DFT results

- bare ruthenium(0001), reaction Ru(EtCp)(dmpd) → C14H19Ru* + H* (by C-H scission; Ru(EtCp)(dmpd) = (2,4-dimethylpentadienyl)(ethylcyclopentadienyl)ruthenium) at a full inhibitor layer of 3-hexyne (bound by hexyne → C6H9* + ½ H2; 3.2 per nm²), less one molecule per cell,, 1.57 nm² of surface per supercell: r2SCAN+rVV10 (remark: not checked against measurements; an unconfirmed saddle) ΔETS (vs. separated reactants) 0.60 eV, activation energy Ea referenced to the adsorbed state 1.24 eV, shift of the transition-state energy by the inhibitor, inhibited less uninhibited surface, each at its best site 2.25 eV
- bare tungsten(110), reaction HfCl4 → HfCl3* + Cl* at a full inhibitor layer of dichlorodimethylsilane (bound by SiMe2Cl2 → SiC2H6* + 2 Cl*; 2.0 per nm²), 1.48 nm² of surface per supercell: r2SCAN+rVV10 (remark: not checked against measurements; from a constrained structure, not a true saddle; the inhibitors move aside, over an unknown barrier) ΔETS (vs. separated reactants) -0.90 eV, activation energy Ea referenced to the adsorbed state 0.25 eV, shift of the transition-state energy by the inhibitor, inhibited less uninhibited surface, each at its best site 2.12 eV
- TiN(100) (clean surface), reaction [C6H4N3]* + MoCl5 → Cl* + [C6H4N3]MoCl4* at a full inhibitor layer of benzotriazole (bound by benzotriazole → C6H4N3* + ½ H2; 5.0 per nm²), 1.78 nm² of surface per supercell: r2SCAN+rVV10 (remark: not checked against measurements; a structure isn't fully relaxed; from a constrained structure, not a true saddle) ΔETS (vs. separated reactants) 4.90 eV
- bare copper(111), reaction RuO4 → RuO4* (between the inhibitors) at a full inhibitor layer of benzenethiol (bound by PhSH → C6H5S* + ½ H2; 5.4 per nm²), less one molecule per cell,, 1.48 nm² of surface per supercell: r2SCAN+rVV10 (remark: not checked against measurements; the inhibitors move aside, over an unknown barrier; the top may be a constrained point on the way into the layer) ΔETS (vs. separated reactants) -0.26 eV
- a-Al2O3 with an OH site density of 7.2 sites/nm², reaction Mo(CO)6 → Mo(CO)5* + CO at a full inhibitor layer of ethanol (bound by EtOH + OH* → C2H5O* + H2O; 5.4 per nm²), 1.11 nm² of surface per supercell: ωB97M-V//r2SCAN+rVV10 (remark: not checked against measurements; a higher saddle may lie on the way; a surface atom is drawn up, over an unknown barrier; an unconfirmed saddle; one patch of a glass that a learned potential made; the slab has a lower form) ΔETS (vs. separated reactants) 2.12 eV, activation energy Ea referenced to the adsorbed state 2.78 eV
- a-Si3N4 with 4.3 NH2/nm² and 4.3 NH/nm², reaction [C4H11O3Si]* + Ru(tmm)(CO)3 → [C4H11O3Si]Ru(tmm)(CO)2* + CO (Ru(tmm)(CO)3 = tricarbonyl(trimethylenemethane)ruthenium) at a full inhibitor layer of butyltrihydroxysilane (bound by Si(nBu)(OH)3 + NH2* → SiC4H11O3* + NH3; 3.4 per nm²), less one molecule per cell,, 1.16 nm² of surface per supercell: HSE06-D3(BJ)//r2SCAN+rVV10 (remark: not checked against measurements; its edge-sharing tetrahedra may be unusually reactive; one patch of a glass that a learned potential made; the reference layer relaxed to a lower form; the slab has a lower form) ΔETS (vs. separated reactants) 1.25 eV, activation energy Ea referenced to the adsorbed state 1.95 eV, E(adsorbed products) − E(separated reactants) 0.89 eV, E(separated products) − E(separated reactants) 0.91 eV
- low-density SiO2 glass, reaction Si-O + H2O → Si-OH + H-O of one molecule with one Si-O bond, for cleavage of one 1.63 Å bond selected for a low transition-state energy, where the attacked Si has 4 O neighbors and the departing O has 2 Si neighbors, with an Si–O–Si angle of 125°: r2SCAN+rVV10 (remark: barely checked against measurements; the glass is a bond-switching model; probably about 0.2 eV too low, to judge by coupled cluster on molecules) TS energy (relative to the isolated molecule and bare glass) 0.39 eV, ΔE‡ relative to the molecule's lowest minimum beside the bond 0.95 eV
- a-HfO2 with an OH site density of 6.7 sites/nm², reaction [C2H5S]* + HfCp(NMe2)3 → NMe2* + [C2H5S]Hf(C5H5)(NMe2)2 (HfCp(NMe2)3 = (cyclopentadienyl)tris(dimethylamido)hafnium) at a full inhibitor layer of ethanethiol (bound by EtSH + OH* → C2H5S* + H2O; 3.3 per nm²), 1.19 nm² of surface per supercell: HSE06-D3(BJ)//r2SCAN+rVV10 (remark: not checked against measurements; an unconfirmed saddle; one patch of a glass that a learned potential made) ΔETS (vs. separated reactants) 0.38 eV, activation energy Ea referenced to the adsorbed state 1.38 eV